| compound | space group | case | functional | result |
|---|---|---|---|---|
| CaRuSb2Te6 | P-1 | - | r²SCAN | volume per atom 33.1 Å³/atom |
| Mg3GeO5 | R-3m | non-spin-polarized | r2SCAN+U | volume per atom 9.9 Å³/atom |
| ZrSiSe4 | P21/c | - | r2SCAN+rVV10 | computed Eg (direct) 0.69 eV |
| Li4HgS3 | Cc | - | HSEsol | computed E_gap 2.99 eV |